First-principles data

W2Mo3, (110) film, about 9 Å thick, with Co for the outermost Mo; DFT-r2SCAN; net spin moment: 0.54 μB/atom
NaGdSe2(11-20) surface (No. 166), 4.1 Å thick layer; DFT-PBEsol; net spin moment: 1.75 μB/atom